Computed values

At the r²SCAN level, HfTiMoAu (space group P4mm) shows an absorptive part of the interband relative permittivity at 0.5 eV of 67, an absorptive part of the interband relative permittivity at 0.75 eV of 31, an absorptive part of the interband relative permittivity at 1 eV of 29, an absorptive part of the interband relative permittivity at 1.25 eV of 26, an absorptive part of the interband relative permittivity at 1.5 eV of 19 and an absorptive part of the interband relative permittivity at 2 eV of 23.
At the HSE level, CdInICl$_{2}$ (space group P2$_{1}$/m) shows a calculated minimum direct energy gap of 3.09 eV, a calculated E$_{g}$ (with SOC) of 2.78 eV and a calculated smallest direct gap including spin–orbit coupling (SOC) of 3.03 eV.